DFT results

When spinel V3O4 is calculated with r²SCAN, the volumetric swelling on lithium uptake is 0.7 %, the average Li intercalation voltage is 0.66 V, the average binding energy per Li atom in the voids is 0.66 eV, the incorporated Li content x (atoms/f.u.) is 1 and the decomposition energy after filling with lithium (negative if stable) is 118 meV atom⁻¹.